Simulation summary

CsRbSn$_2$O$_3$ [R$\bar{3}$m, rhombohedral] was studied in r2SCAN meta-GGA, where its electron effective mass equals 0.32 mₑ. Within rev-vdW-DF2, S [Pnnm, orthorhombic] (biaxially strained by -3% in the (001) plane) is found to have an electron effective mass of 0.54 mₑ. C$_5$FeS$_5$ [C2/c, monoclinic] was studied in HSE06 hybrid DFT, where its electron effective mass equals 3.02 mₑ. In$_2$ScAlO$_6$ [C2/m, monoclinic] was studied in DFT (PBEsol), where its electron effective mass equals 0.30 mₑ. Within optB88-vdW, Pb$_7$S$_2$Se$_2$Te$_3$ [R$\bar{3}$m, rhombohedral] (remark: doubtful) is found to have an electron effective mass of 0.14 mₑ. Within DFT (PBEsol), Li2TeF6 [P-31m] (P-31m order with 33% unlike pairs) is found to have an electron effective mass of 2.61 mₑ. Measurements on SiC (α, wurtzite, P63mc) at ambient pressure find an electron mass of 0.6 m_e. 33R-SiC (at p = 12 GPa) was studied in GFN1-xTB (tight binding), where its electron effective mass equals 0.57 mₑ. Within r2SCAN meta-GGA, wurtzite-derived ZnSiN$_2$ is found to have an electron effective mass of 0.34 mₑ. Within HSEsol, CaAl$_2$S$_4$ [I422, tetragonal] (uniaxial strain ∥ [100]: +1.6%) is found to have an electron effective mass of 0.46 mₑ. Within r2SCAN meta-GGA, BaVAsO$_6$ [P$\bar{3}$1c, trigonal] is found to have an electron effective mass of 1.17 mₑ. Within DFT-LDA, As$_2$S$_3$ [Pnma, orthorhombic] (using the As$_2$Se$_3$ cell parameters) is found to have an electron effective mass of 0.36 mₑ. chalcopyrite CuGaTe$_2$ [I$\bar{4}$2d, tetragonal] (ε = +1% along [110], all other strain components zero) was studied in r2SCAN meta-GGA, where its electron effective mass equals 0.07 mₑ. MgCd$_3$SeTe$_3$ [R3m, rhombohedral] was studied in r2SCAN meta-GGA, where its electron effective mass equals 0.12 mₑ. Al2TiO5 [Pnnm] (at 5 GPa) was studied in MS2, where its electron effective mass equals 2.08 mₑ. Within r2SCAN+D3(BJ), C4H4N6Te5 [P21/c] is found to have an electron effective mass of 1.93 mₑ. Within AK13, Ti$_3$Pt$_2$NiSi$_3$ [P3m1, trigonal] (uniaxial strain ∥ [11$\bar{2}$0]: -1%) (remark: doubtful) is found to have an electron effective mass of 0.56 mₑ. Zr3PtS6Se2 [P3m1] (-1.5% biaxial strain in the (0001) plane) was studied in rev-vdW-DF2 (remark: doubtful: the gap is so narrow that the bands may be inverted), where its electron effective mass equals 0.48 mₑ. CdZn$_4$S$_2$Se$_3$ [Imm2, orthorhombic] (biaxially strained by -1% in the (100) plane) was studied in DFT (PBEsol), where its electron effective mass equals 0.11 mₑ. CaAl2Te4 [I422] was studied in DFT (PBEsol), where its electron effective mass equals 0.26 mₑ. Within LAK, Rb$_2$AgBr$_7$ [I4/mmm, tetragonal] is found to have an electron effective mass of 0.23 mₑ. PtN2 [Pa-3] (-1.5% biaxial strain in the (111) plane) was studied in DFT (PBEsol), where its electron effective mass equals 0.74 mₑ. Within r2SCAN meta-GGA, stannite Cu$_2$CdSiTe$_4$ [I$\bar{4}$2m, tetragonal] (biaxially strained by +2.4% in the (110) plane) is found to have an electron effective mass of 0.20 mₑ. CsRbLi$_2$Cd$_2$Te$_4$ [C222, orthorhombic] was studied in MN12-SX, where its electron effective mass equals 0.20 mₑ. AgSnCl$_3$ [P1, triclinic] was studied in DFT (PBEsol), where its electron effective mass equals 1.00 mₑ.